Compound  System  Functional  Remark  net magnetic moment of the simulation cell (spin only) [μB]  Maximum local spin moment [μB]
ZnIn2Se4  Cu_{Zn} in a sheet, substitution level 1/4  r²SCAN  doubtful: the moment doesn't fit the electron count, so bands are partly filled on this k-mesh  0.760  0.228